Calculated properties

## gaseous SiCpCl3, name: trichloro(cyclopentadienyl)silane
binary-encounter-Bethe (BEB) theory on Hartree-Fock orbitals with an ωB97M-V threshold results
remark: not checked against measurements
electron-impact ionisation rate coefficient for Maxwellian electrons at kT = 2 eV: 4.9e-16 m³/s
electron-impact ionisation rate coefficient for Maxwellian electrons at kT = 3 eV: 3.9e-15 m³/s
electron-impact ionisation rate coefficient for Maxwellian electrons at kT = 5 eV: 2.7e-14 m³/s
electron-impact ionisation rate coefficient for Maxwellian electrons at kT = 10 eV: 1.4e-13 m³/s

## Si(100)-(2×1):H with one H per dimer atom, full inhibitor layer of 3-hexyne (bound by hexyne + H* → C6H11*), 3.4 molecules per nm² in a 1.18 nm² surface cell
r²SCAN+rVV10 results
remark: this layer may not form
maximum pinhole diameter after loss of the most weakly bound molecule: 3.5 Å
covered area fraction (van der Waals spheres): 0.96
largest opening diameter: 1.1 Å
⟨z_top⟩ of the adsorbed molecules relative to the surface: 5.9 Å

## gaseous Al(NCO)3, name: tris(isocyanato)aluminium
binary-encounter-Bethe (BEB) theory on Hartree-Fock orbitals with an ωB97M-V threshold results
remark: not checked against measurements
total electron-impact ionization cross section at 12 eV: 0.0643 Å²
total electron-impact ionization cross section at 15 eV: 0.895 Å²
total electron-impact ionization cross section at 20 eV: 2.88 Å²
total electron-impact ionization cross section at 30 eV: 7.28 Å²
total electron-impact ionization cross section at 50 eV: 11.7 Å²
total electron-impact ionization cross section at 70 eV: 13.3 Å²

## hcp calcium
PBEsol + Boltzmann transport with electron-phonon scattering results
remark: the same calculation in r2SCAN missed its lab check on Hall coefficients for a constant mean free path; the functionals disagree on the Hall coefficient's sign
ordinary RH at 295 K (H ∥ a, low-field limit, negative if electron-like): 0.989 ×10⁻¹⁰ m³/C
low-field ordinary Hall coefficient RH at 295 K for B ∥ c: 2.31 ×10⁻¹⁰ m³/C
orientationally averaged weak-field ordinary Hall coefficient at 295 K: 1.43 ×10⁻¹⁰ m³/C
phonon-limited Hall mobility at 295 K from direction-averaged transport coefficients: 17 cm² V⁻¹ s⁻¹

## diamond(100) slab with H surface coverage of 11.9 atoms per square nanometre, built from the bare (2×1) surface with symmetric dimers, reaction 1/2 H2(g) → H(surface), 1.01 nm² surface cell
HSE06//r²SCAN+rVV10 results
remark: r2SCAN+rVV10 missed its lab check on metals; r2SCAN+rVV10's magnetism here may be an artefact
mean energy change of the reaction on going from zero to this coverage: -2.07 eV
mean energy of reaction for raising the coverage from 7.9 per nm² to this value: -1.98 eV

## F_O in amorphous In-Zn oxide (In:Zn = 1:2), O site with Zn–O = 1.88 Å and In–O = 2.03, 2.05 Å before defect formation, EF = E_CBM, chemical potentials from ½F₂ and ½O₂
HISS results
remark: a learned potential made the glass; not checked against measurements; one site in one model
defect formation energy E^f[X^q] for q = +1: -0.52 eV
defect formation energy E^f[X^q] for q = -1: -0.17 eV

## Pt (Fm-3m), free-standing 1.8 nm thick (110) film, 13 atomic layers
r²SCAN on rescaled PBEsol geometries results
DOS at EF: 1.99 states/(eV atom)

## α-cristobalite SiO₂(101) slab with single (Q3) silanols at a coverage of 4.9 nm⁻², C atom (in a molecule with no bond to the surface; bonded to 2 C and N) of intact adsorbed aniline, adsorbed at a surface density of 0.61 × 10¹⁴ per cm²
r²SCAN ΔSCF on r²SCAN+rVV10 geometries results
remark: not checked against measurements
C 1s core-electron binding energy shift (ΔCEBE) relative to C bonded to N and 2 C in an isolated aniline molecule: 0.20 eV
initial-state part of the C 1s shift (relative to C bonded to N and 2 C in gaseous aniline): 0.88 eV
final-state (screening) part of the C 1s shift (relative to C bonded to N and 2 C in gaseous aniline): -0.68 eV